## Sr5SnGe2 (space group I4/mcm)
r2SCAN results
400–700 nm absorption cross section per volume of a sphere in water in the small-particle limit: 14 μm²/μm³
700–1350 nm absorption cross section per volume of a sphere in water in the small-particle limit: 3.4 μm²/μm³

## LaNiAuGa2 (space group P4/nmm)
r2SCAN results
400–700 nm absorption cross section per volume of a sphere in water in the small-particle limit: 23 μm²/μm³
700–1350 nm absorption cross section per volume of a sphere in water in the small-particle limit: 5.5 μm²/μm³